Simulation summary

Crystal & Symmetry & System & Functional & Remark & Result \\
\hline
cassiterite (tin dioxide) & - & Au replacing Sn, charge -1, spin 1, about D2h symmetry & DD-PBE0 on HSE06 geometries & the ground state is unsure & N↑ − N↓ summed over all Au atoms 1.02 electrons; N↑ − N↓ summed over all O atoms 0.95 electrons; N↑ − N↓ summed over all Sn atoms 0.03 electrons \\
zinc blende gallium phosphide & F-43m, No. 216 & Au replacing Ga, charge -1, spin 1/2, about Cs symmetry & PBEsol on HSE06 geometries & - & N↑ − N↓ summed over all Au atoms 0.19 electrons; N↑ − N↓ summed over all Ga atoms 0.13 electrons; N↑ − N↓ summed over all P atoms 0.69 electrons \\
diamond cubic silicon & Fd-3m, No. 227 & Fe–Au defect pair (Fe_i–Au_Si), charge -1, spin 2, about Cs symmetry & PBEsol on HSE06 geometries & the ground state is unsure; another electronic state than HSE06's; not a gapped ground state in this method & N↑ − N↓ summed over all Au atoms 0.14 electrons; N↑ − N↓ summed over all Fe atoms 2.19 electrons; N↑ − N↓ summed over all Si atoms 1.67 electrons \\